Simulation summary

Crystal, Space group, Functional, Result
Ti₅Mn₇, P3̄m1, DFT (r2SCAN), resistivity–mean free path product along the worst axis 24.6 ×10⁻¹⁶ Ω m²; charge-current spin polarization Pj 43 %
CaTa₂Ru₃, P4/mmm, DFT (r2SCAN), resistivity–mean free path product along the worst axis 41.4 ×10⁻¹⁶ Ω m²
Ni₂PdGe₄, R3̄m, DFT (r2SCAN), resistivity–mean free path product along the worst axis 23.9 ×10⁻¹⁶ Ω m²
Ba2MgAu3, Fmmm, DFT (r2SCAN), resistivity–mean free path product along the worst axis 25.6 ×10⁻¹⁶ Ω m²